Computed values

With HLE16, we obtain for trigonal Mg3Zn3Se5Te (P3m1, trigonal) a mean electron mass of 0.25 m_e.
Calculations on monoclinic In3Sc2N5 (C2/m, monoclinic) ([001] axis strained uniaxially by +2%) with r2SCAN yield a mean electron mass of 0.19 m_e.